At the PW91 level, a sheet of Sb2Te3 (under -2% of biaxial strain in its plane) shows an electron affinity (EA) of 3.9 eV.
According to PW91, NaLiNb₂O₆ in R3 has a volume of 12 Å^3/atom.